First-principles data

Ca₃SiO₄Cl₂ (space group #14) by r2SCAN → shortest Si–O distance 1.63 Å, shortest Ca–O distance 2.27 Å, shortest Ca–Cl distance 2.80 Å